Simulation summary

the reaction MoO2(acac)2* + O* → MoO2(acac)* + CH3C(O)2CHC(CH3)O* on Mo(321), acac: acetylacetonate
functional: harmonic transition-state theory on RPBE//rev-vdW-DF2
remark: a lower path, on which other bonds change too, may exist; the barrier may be far too high, as the path may not begin at the reactant's lowest pose; only an estimate, as no saddle converged
common logarithm of the rate constant of the forward reaction in s⁻¹ per site, at 200 °C and unit coverages: -12.2
common logarithm of the rate constant of the forward reaction in s⁻¹ per site, at 300 °C and unit coverages: -7.8
common logarithm of the rate constant of the forward reaction in s⁻¹ per site, at 400 °C and unit coverages: -4.8
log10 of the site-normalized backward rate constant in s⁻¹ at unit coverages, 300 °C: -9.7

the reaction Al(CH3)3* + ZrI4* → Al(CH3)3I* + ZrI3* on Al-terminated D023-ZrAl3(110)
functional: harmonic transition-state theory on optB88-vdW//rev-vdW-DF2
remark: the same calculation in rev-vdW-DF2 missed its lab check on barriers; close to its periodic image, so may depend on the cell's size; the path's real top is probably higher; only an estimate, as no saddle converged
common logarithm of the rate constant of the forward reaction in s⁻¹ per site, at 200 °C and unit coverages: -6.5
common logarithm of the rate constant of the forward reaction in s⁻¹ per site, at 300 °C and unit coverages: -3.3
common logarithm of the rate constant of the forward reaction in s⁻¹ per site, at 400 °C and unit coverages: -1.1

reaction MoO2Cl2* + SiI3* → MoO2Cl* + SiClI3* on tetragonal MoSi2(110) with a mixed Mo/Si termination
functional: harmonic transition-state theory on r2SCAN+rVV10//rev-vdW-DF2
remark: the same calculation in rev-vdW-DF2 missed its lab check on barriers
common logarithm of the rate constant of the forward reaction in s⁻¹ per site, at 200 °C and unit coverages: 0.4
common logarithm of the rate constant of the forward reaction in s⁻¹ per site, at 300 °C and unit coverages: 2.6
common logarithm of the rate constant of the forward reaction in s⁻¹ per site, at 400 °C and unit coverages: 4.1
log10 of the site-normalized backward rate constant in s⁻¹ at unit coverages, 300 °C: 7.8

decomposition of surface-bound HCHO to surface-bound HCO and H on Rh(111) with 9.9 coadsorbed CO per nm², supercell area of 1.01 nm²
functional: harmonic transition-state theory on optB88-vdW//rev-vdW-DF2
remark: the same calculation in rev-vdW-DF2 missed its lab check on clean surfaces' barriers; the barrier may be too high, as the path starts above the reactants' lowest state
log10(kf/s⁻¹) at 200 °C: 6.1
log10(kf/s⁻¹) at 300 °C: 7.2
log10(kf/s⁻¹) at 400 °C: 7.9
log10 of the site-normalized backward rate constant in s⁻¹ at unit coverages, 300 °C: 5.6

Ru(acac)2(CO)2* → Ru(acac)2(CO)* + CO* step on ruthenium (10-15) bearing 5.9 adsorbed Al atoms per nm², 1.69 nm² cell, acac: acetylacetonate
functional: harmonic transition-state theory on r2SCAN+rVV10//rev-vdW-DF2
remark: the same calculation in rev-vdW-DF2 missed its lab check on clean surfaces' barriers; may be too fast, as any rise to the separated fragments isn't counted
log10(kf/s⁻¹) at 200 °C: 1.4
log10(kf/s⁻¹) at 300 °C: 3.5
log10(kf/s⁻¹) at 400 °C: 4.9
log10 of the reactive uptake coefficient per gas-surface collision at T = 300 °C: 0.0

the reaction Al(CH3CH(CH2)CH3)3* → Al(CH3CH(CH2)CH3)2* + CH3CH(CH2)CH3* on Al/Ni-terminated NiAl(110) precovered with 1.8 CH3CH(CH2)CH3 per nm², 1.64 nm² cell
functional: harmonic transition-state theory on optB88-vdW//rev-vdW-DF2
remark: the same calculation in rev-vdW-DF2 missed its lab check on clean surfaces' barriers; an adsorbed state may be short-lived; may be too fast, as any rise to the separated fragments isn't counted
log10(kf/s⁻¹) at 200 °C: 9.4
log10(kf/s⁻¹) at 300 °C: 10.0
log10(kf/s⁻¹) at 400 °C: 10.3

reaction Ir(C2H4)2(acac)* → Ir(CH3C(O)CC(CH3)O)(C2H4)2* + H* on Ir(111) precovered with 15.5 Zn per nm², 1.61 nm² cell, acac: acetylacetonate
functional: harmonic transition-state theory on RPBE//rev-vdW-DF2
remark: the barrier may be far too high, as the path may not begin at the reactant's lowest pose; may be too fast, as any rise to the separated fragments isn't counted; the reactant is unbound in this method, so this means little
log10(kf/s⁻¹) at 200 °C: -13.6
log10(kf/s⁻¹) at 300 °C: -9.1
log10(kf/s⁻¹) at 400 °C: -5.9

reaction Ni(CH2CHCH2)2* → Ni(CH2CHCH2)* + CH2CHCH2* on Ni/Si-terminated NiSi(111) precovered with 5.2 CH3 per nm², supercell area of 1.16 nm²
functional: harmonic transition-state theory on rev-vdW-DF2
remark: this method missed its lab check on clean surfaces' barriers; the saddle has no imaginary mode on a rigid slab; the surface itself rearranges; the layer rearranges into a higher form than its reference, and a lower one may exist; getting through the layer probably has a higher barrier; the saddle is mainly another motion than the bond's breaking; may be too fast, as any rise to the separated fragments isn't counted
log10(kf/s⁻¹) at 200 °C: 5.0
log10(kf/s⁻¹) at 300 °C: 5.7
log10(kf/s⁻¹) at 400 °C: 6.2
common logarithm of the reaction probability per surface collision from the gas phase at 300 °C, layer blocking not included: -7.0

reaction Hf(N(CH3)2)(NH3)(Cp)* → Hf(NH3)(Cp)* + N(CH3)2* on Hf/N-terminated HfN(100)
functional: harmonic transition-state theory on rev-vdW-DF2
remark: this method missed its lab check on barriers
log10(kf/s⁻¹) at 200 °C: 2.6
log10(kf/s⁻¹) at 300 °C: 4.6
log10(kf/s⁻¹) at 400 °C: 6.0
log10 of the site-normalized backward rate constant in s⁻¹ at unit coverages, 300 °C: 6.4

reaction Al(CH3)3Cl* + RuCl(CO)3* → Ru(CH3)Cl(CO)3* + Al(CH3)2Cl* on the Al/Ru-terminated RuAl(110) surface
functional: harmonic transition-state theory on rev-vdW-DF2
remark: this method missed its lab check on barriers; the barrier may be far too high, as the path may not begin at the reactant's lowest pose; only an estimate, as no saddle converged
common logarithm of the rate constant of the forward reaction in s⁻¹ per site, at 200 °C and unit coverages: 0.7
common logarithm of the rate constant of the forward reaction in s⁻¹ per site, at 300 °C and unit coverages: 3.0
common logarithm of the rate constant of the forward reaction in s⁻¹ per site, at 400 °C and unit coverages: 4.6
log10 of the site-normalized backward rate constant in s⁻¹ at unit coverages, 300 °C: -4.9

the reaction WBr5* + B* → WBr4* + BBr* on W(110)
functional: harmonic transition-state theory on r2SCAN+rVV10//rev-vdW-DF2
remark: the same calculation in rev-vdW-DF2 missed its lab check on barriers; close to its periodic image, so may depend on the cell's size; the path's real top is probably higher; only an estimate, as no saddle converged; further bonds break past the saddle
common logarithm of the rate constant of the forward reaction in s⁻¹ per site, at 200 °C and unit coverages: 7.2
common logarithm of the rate constant of the forward reaction in s⁻¹ per site, at 300 °C and unit coverages: 8.2
common logarithm of the rate constant of the forward reaction in s⁻¹ per site, at 400 °C and unit coverages: 8.9
log10 of the site-normalized backward rate constant in s⁻¹ at unit coverages, 300 °C: 5.2

dissociation of adsorbed PH2 into adsorbed PH and H on Pt(111)
functional: harmonic transition-state theory on optB88-vdW//rev-vdW-DF2
remark: the same calculation in rev-vdW-DF2 missed its lab check on barriers
log10(kf/s⁻¹) at 200 °C: 10.6
log10(kf/s⁻¹) at 300 °C: 11.0
log10(kf/s⁻¹) at 400 °C: 11.3
log10 of the site-normalized backward rate constant in s⁻¹ at unit coverages, 300 °C: 5.4